Computed values

With HSE06 hybrid DFT, we obtain for Zr3ReAl3Si2 (space group P-62m) (+3% uniaxial strain along [0001]) a cell volume per atom of 17.4 Å³ per atom.
With DFT (PBEsol), we obtain for Cs2LiVI6 (space group P-3m1) (+1% uniaxial strain along [0001]) an electronic DOS in a window of about ±0.2 eV centered on the Fermi energy of 0.666 states/eV per atom, a near-E_F spin polarization of 100 %, a highest spin magnetic moment among all atomic sites of 1.871 μ_B, an E_strain of 0.281 meV/atom and a uniaxial tensile stress (negative in compression) of 0.223 GPa.
In experiments on unstrained Hf5Ge3 (P63/mcm), the band gap is 0 eV (metallic, no gap). Calculations on Hf₅Ge₃ (space group P6₃/mcm, hexagonal) (biaxially strained by -1.5% in the (0001) plane) with r2SCAN meta-GGA yield a calculated band-gap energy of 0.00 eV.
Calculations on ZrHfSi₂O₈ (space group P4̄2m, tetragonal) with HSE06 hybrid DFT yield an absorption edge at α = 10 μm⁻¹ of 6.672 eV, a spectral reflectance at 589 nm of 11.08 %, a RI at 589 nm of 1.998, an extinction coefficient at 589 nm of 0.000, a RI at 193 nm of 2.364 and an extinction coefficient at 193 nm of 0.122.
When PbZrO3 (Pbam) is measured, the refractive index is 2.16 (at 589 nm, least principal value). With GW (G0W0@r2SCAN), we obtain for cubic PZO an absorption edge at α = 10 μm⁻¹ of 3.788 eV, a spectral reflectance at 589 nm of 19.21 %, a RI at 589 nm of 2.560, an extinction coefficient at 589 nm of 0.000, a RI at 193 nm of 2.581 and an extinction coefficient at 193 nm of 1.656.
With DFT (PBEsol), we obtain for Sn₂Y (space group I4₁/amd, tetragonal) (remark: without LO-TO splitting) a highest optical phonon frequency at Γ of 173 cm-1.
Calculations on Pt₂VZrSe₈ (space group P2/m, monoclinic) with r2SCAN+rVV10 yield an electronic DOS in a window of about ±0.4 eV centered on the Fermi energy of 0.335 states/eV per atom, a near-E_F spin polarization of 39.67 % and a highest spin magnetic moment among all atomic sites of 1.530 μ_B.
Calculations on SnGeN₂ (space group R3̄m, rhombohedral) with DFT (PBEsol) yield an electronic DOS in a window of about ±0.4 eV centered on the Fermi energy of 0.172 states/eV per atom.